Computed values

compound	space group	functional	result
TiCo3N	Pm-3m	PBEsol	average DOS within approximately ±0.4 eV of the Fermi level 1.043 states/eV per atom; spin polarization near the Fermi level -14.21 %; largest on-site spin moment 0.827 μ_B
AlGa3P4	P-43m	MS2	energy of mixing ΔE_mix (reference states: AlP and GaP, both in space group F-43m) 0.525 meV atom⁻¹